Computed values

## OH-terminated amorphous SiO₂ (4.1 OH nm⁻²), reaction O-H* + HfCp(OMe)3 → O-Hf(C5H5)(OMe)2* + MeOH (HfCp(OMe)3 = (cyclopentadienyl)trimethoxohafnium) at a full inhibitor layer of acetic acid (bound by AcOH + OH* → C2H3O2* + H2O; 3.4 per nm²), less one molecule per cell,, supercell area 1.45 nm², p_gas = 10 Pa
transition-state theory on ωB97M-V//r²SCAN+rVV10 results
remark: not checked against measurements; one patch of a glass that a learned potential made; the slab has a lower form; with estimated vibrations
log10 of the net rate per site in s⁻¹, ignoring competing reactions (150 °C): 2.5
log10 of the net rate per site in s⁻¹, ignoring competing reactions (250 °C): 1.1
log10 of the net rate per site in s⁻¹, ignoring competing reactions (350 °C): 0.2